DFT results

DFT-LDA run on Hf0.5Zr0.5O2 (Pca2₁) doped with Sn at 6.25% of the cation sublattice, on a (001) polar-phase template at +2% epitaxial strain, in its own energetically favored orientation, one Hf15Zr15Sn2O64 quasirandom configuration (remark: not checked against measurements) finished: shortest pseudocubic lattice parameter = 4.933 Å, second-longest pseudocubic lattice parameter = 5.095 Å, longest cell edge in the pseudocubic setting = 5.305 Å
r2SCAN meta-GGA run on Hf0.5Zr0.5O2:Gd (Pca2₁, 12.5% cation-site substitution, 3.12% of O sites vacant for charge balance), on a (001) polar-phase template at 0% epitaxial strain, in its own energetically favored orientation, one Hf14Zr14Gd4O62 quasirandom configuration (remark: not checked against measurements) finished: shortest pseudocubic lattice parameter = 5.098 Å, second-longest pseudocubic lattice parameter = 5.152 Å, longest cell edge in the pseudocubic setting = 5.285 Å